We ran r2SCAN+rVV10 on Ca3PtSn3 [#12] and found that its bulk modulus is 57 GPa.

We ran r²SCAN on the (14-50) surface of Ca4Mg3 [R-3] and found that its surface energy is 0.59 J/m2.